Calculated properties

| crystal | space group | theory | heat of formation [eV per atom] |
|---|---|---|---|
| La2RuRhGe2 | P-4m2 | PBEsol | -0.81 |